crystal & case & method & shortest nonbonded distance from adsorbate Os to surface H [Å] & largest change in Os-C bond length on adsorption [Å] \\
\hline
OsCp2 adsorbed on α-cristobalite SiO2(101) with 4.9 single silanols per nm² & coverage 0.61 per nm², intact & r2SCAN+rVV10 & 2.58 & 0.020 \\